amorphous multicomponent oxide with In, Ga and Zn cations in a mole ratio of 1:1:4, Zn atom (neighbours O at 1.89, 2.01 and 2.46 Å; nearest metal Zn at 2.87 Å; 1.51 Å from the defect) with the most spin in its sphere at an O vacancy holding one H (charge 0; as H on metal; the missing O was bonded to 4 Zn; nearest metals Zn at 1.5 Å, Zn at 2.3 Å, Zn at 2.9 Å, Zn at 3.1 Å and Zn at 3.2 Å); HSE06 on r²SCAN geometries (remark: not checked against measurements; a learned potential made the glass; it may ionize in a larger cell; the isotropic part lacks core polarization; this form is never the stable one in HSE06); isotropic ⁶⁷Zn hyperfine coupling: 585 MHz; principal ⁶⁷Zn hyperfine value (smallest in size): 574 MHz; principal ⁶⁷Zn hyperfine value (middle in size): 576 MHz; principal ⁶⁷Zn hyperfine value (largest in size): 603 MHz
AlF$_{3}$/α-AlF$_{3}$(01$\bar{1}$2) with one AlF$_{3}$ unit added, reaction AlBr* + F* + SiBr4(g) → AlBr2* + SiFBr3(g) at the added Al atom (originally bonded to 5 F), cell area 1.92 nm²; rev-vdW-DF2//r²SCAN+rVV10 (remark: not checked against measurements; a state may be metastable); reaction energy of the ligand's uptake: -0.06 eV
the reaction CH3C(O)NCH* + O* → CH3C(O)NC* + OH* on Co(0001); harmonic transition-state theory on optB88-vdW//rev-vdW-DF2 (remark: the same calculation in rev-vdW-DF2 missed its lab check on barriers; a lower path, on which other bonds change too, may exist); log10 of the forward rate constant in s⁻¹ (200 °C, per site at unit coverages): -1.0; log10 of the forward rate constant in s⁻¹ (300 °C, per site at unit coverages): 1.6; log10 of the forward rate constant in s⁻¹ (400 °C, per site at unit coverages): 3.4; log10 of the backward rate constant in s⁻¹ (300 °C, per site at unit coverages): 0.6
tetragonal (P42/nmc) ZrO2 with Gd on 12.5% of the cation sites, Ge on 6.25% of the cation sites and compensating vacancies on 3.12% of the O sites, stress-free, one quasi-random Zr26Gd4Ge2O62 cell; HSE06 on r²SCAN+rVV10 geometries (remark: not checked against measurements; 4f levels left out); computed band gap (counting any defect levels): 5.44 eV
clean (110) facet of Mo, H2O adsorbed on a full inhibitor layer of (dimethylamino)trimethylsilane (bound by SiMe3(NMe2) → SiC5H14N* + ½ H2; 2.0 per nm²), surface cell area 1.54 nm², p = 10 Pa; transition-state theory on r²SCAN+rVV10 (remark: this method missed its lab check on layers' densities and losses; includes a rearrangement of the surface); log10 of the equilibrium fractional coverage by the intact molecule, ignoring reactions (250 °C): -7.8
Zr-doped rutile TiO$_{2}$ (1 Zr replacing Ti in 8 formula units), (101) layer strained to match RuO$_{2}$ in plane, space group P$\bar{1}$, indexed on the ideal rutile cell; DFT (PBEsol) (remark: the same calculation in r2SCAN+rVV10 missed its lab check; functionals disagree on whether it's polar; for one orientation of the dopants; r2SCAN+rVV10 missed a lab check of how strain shifts anatase's soft mode; undoped rutile TiO2 comes out much too soft); soft-mode frequency along a: 23 cm-1; soft-mode frequency along b: 44 cm-1; soft-mode frequency along c: 44 cm-1; soft-mode share of the ionic permittivity along a: 0.10; soft-mode share of the ionic permittivity along b: 0.35; soft-mode share of the ionic permittivity along c: 0.50
hexagonal gallium(III) nitride, substitutional Sb impurity at the Ga site, charge +1, spin 1/2, about C3v symmetry, nucleus: Ga with 4 N at 1.93 to 1.97 Å, 5.16 Å from the atom with the most spin, mean of 3 alike; PBEsol on HSE06 geometries (remark: the isotropic part lacks core polarization); isotropic ⁶⁹Ga hyperfine coupling a: 9.39 MHz; axial ⁶⁹Ga hyperfine coupling b (A∥ = a + 2b): 2.27 MHz
HfZrO4 (Cmmm), interstitial Na; r2SCAN meta-GGA (remark: this charge state isn't settled); distance from the Na atom to its nearest neighbour, O (charge -1): 2.05 Å
a-SiO$_{2}$ (4.1 OH/nm²), band of the rock of CH3 bonded to Si (the highest in wavenumber of 3 such; 2 modes per cell) at the reacting site after the step O-H* + SiMe3(NMe2) → O-SiMe2(NMe2)* + CH4, simulation cell of 1.5 nm²; DFT (PBEsol) (remark: not checked against measurements; one small patch, and a learned potential made the glass; the product may have lower forms; rough, from few k-points); infrared intensity (per cell, summed over both in-plane directions): 230 km/mol
OH-terminated amorphous Al$_{2}$O$_{3}$ (7.2 OH nm⁻²), surface O atom (bonded to H and 2 Al; donating an H bond to O; 2.5 Å below the adsorbate-free surface's top heavy atom) beside intact adsorbed HfF4, coverage 0.90 × 10¹⁴ cm⁻²; r²SCAN ΔSCF on r²SCAN+rVV10 geometries (remark: its lab check passed, but had no case like this; one small patch, and a learned potential made the glass; the surface is metastable, as it has a lower form; a bond of the surface opens); core-level O 1s binding energy (from the vacuum level of the adsorbate-free surface, calibrated to one measured line): 538.10 eV; core-level O 1s binding-energy shift (relative to the substrate's own line): 2.07 eV; initial-state part of the O 1s shift (relative to the substrate's own line): 1.40 eV; final-state (screening) part of the O 1s shift (relative to the substrate's own line): 0.67 eV
zinc-blende CdS (F-43m), interstitial W; r²SCAN with HSE06 band edges (remark: a lower state may be missing; spin-orbit coupling matters here, and is left out; less sure for a partly filled d or f shell; an unsure finite-size correction); transition level above valence band (+4/+2): 0.86 eV; transition level below conduction band (+4/+2): 1.24 eV
NH on Ru(10$\bar{1}$1); rev-vdW-DF2; shortest bond from adsorbate N to surface Ru: 2.12 Å; N-H bond length within the adsorbate: 1.03 Å
second transition state in the aqueous cleavage of the Si-Si bond of SiH2(OH)-SiH3 (a cluster model of silicon) by F⁻, 3 further explicit waters, etchant at 1 mol/L, associative path; at this point: Si-Si breaks; ωB97M-V/SMD//B3LYP-D4; Si-Si Wiberg bond order (bond to the leaving group): 0.28; intrinsic atomic orbital charge on the central Si: 1.35 e; intrinsic atomic orbital charge on the leaving Si: -0.22 e
3C-gallium(III) phosphide, substitutional Mg impurity at the Ga site, defect charge of -1; r2SCAN meta-GGA; distance from Mg to P (the 4 nearest P): 2.46 Å; stretching force constant between Mg and P (the 4 nearest P): 5.6 eV/Å²
gaseous CuF(vtms)⁺, doublet, rearranged, cation of: fluoro(vinyltrimethylsilane)copper; ωB97X-D3(BJ); Hirshfeld charge on the Cu atom: 0.73 e; Hirshfeld charge on the F atom: -0.35 e; Hirshfeld spin population on the Cu atom: 0.60; Hirshfeld spin population on the F atom: 0.19
H$_{2}$O$_{2}$ adsorbed on bare θ-TaN(0001), ending in Ta, coverage 1.12 per nm², reacted: split into 2 × OH (on Ta), 1 O-O bond opened; r²SCAN+rVV10 (remark: the surface is metastable, as it has a lower form); shortest bond from adsorbate O to surface Ta: 2.17 Å
oxygen interstitial in low-density a-InGaZnO$_{4}$ with a density of 4.75 g cm⁻³, at a site where it rests at charge 0 as a peroxide ion, with O bonded to Ga at 1.94 Å, Zn at 2.21 Å, and O bonded to Ga at 2.05 Å, In at 2.21 Å, Fermi level at the conduction band minimum, against ½O2; DD-PBE0 (remark: a learned potential made the glass; not checked against measurements, and a related check on crystals missed; one site in one model); formation energy (charge 0): 0.79 eV
an extra F atom in amorphous TaN, in one cell, at the highest saddle of the easiest endless path, with nearby atoms Ta 2.10, Ta 2.10, Ta 2.20, Ta 2.32 Å away, without zero-point energy; PBEsol on rescaled r²SCAN geometries (remark: not checked against measurements; an unconverged hop may be higher; for H in metallic glasses such barriers are mostly above the measured ones; a learned potential made the glass); activation energy of permeation (per atom, from F2 gas): -0.68 eV; activation energy of diffusion: 2.81 eV
interstitial H in amorphous In-Ga-Zn oxide (In:Ga:Zn = 1:2:1), 171-atom sample no. 5; HSE06 (relaxed in HSE06) + transition-state theory with r²SCAN prefactors (remark: a learned potential made the glass; the activation energy is too high, to judge by measurements; the highest saddle's energy is only estimated); activation energy of the defect's diffusivity (charge +1, 100 to 400 °C): 1.11 eV; log10 of the diffusivity's Arrhenius prefactor in cm²/s (charge +1, 100 to 400 °C): -1.7
aqueous reaction of water with the SiGe model cluster SiH(OH)$_{2}$-GeH$_{3}$ that breaks the Si–Ge bond, 3 further explicit waters, in pure water, a second alternative to the lowest path found, associative path; r²SCAN-D4/SMD//B3LYP-D4 (remark: this method missed its lab check; ωB97M-V's barriers for Ge and SiGe are far above those from measured etch rates); Gibbs energy barrier at 25 °C (largest rise from the reactants or any minimum reached first): 74.2 kJ/mol
RhCp(CO) adsorbed on Al/Rh-terminated RhAl(110); rev-vdW-DF2; net Bader charge on the adsorbate: -0.85 e; work function change on adsorption (one adsorbate per 1.01 nm²): -0.65 eV; highest harmonic wavenumber of the adsorbate: 3159 cm-1
an isolated pair of neutral Pd and Os atoms, lowest electronic state found, head-on collision, by centre-of-mass energy; scalar-relativistic r²SCAN (remark: not checked against measurements; lacks spin-orbit coupling, which matters here); distance of closest approach (at 1 eV): 1.848 Å; distance of closest approach (at 3 eV): 1.774 Å; distance of closest approach (at 10 eV): 1.626 Å; distance of closest approach (at 30 eV): 1.427 Å; distance of closest approach (at 100 eV): 1.183 Å
L12 GaPt$_{3}$, r2SCAN-relaxed structure; LAK + Boltzmann transport with a constant relaxation time (remark: the same calculation in r2SCAN missed its lab check on Hall coefficients for a constant mean free path; the lattice has imaginary phonons at 295 K in one or more functionals); ordinary weak-field Hall coefficient at 295 K (negative if electron-like): 1.42 ×10⁻¹⁰ m³/C
amorphous multicomponent oxide with In, Ga and Zn cations in a mole ratio of 2:2:1, Ga atom (bonded to 4 O at 1.81 to 1.88 Å), sample 2, generated by quenching, no defect introduced; r²SCAN with semicore states (remark: such values missed their lab check; a learned potential made the glass); quadrupole coupling C_Q of ⁷¹Ga: 11.9 MHz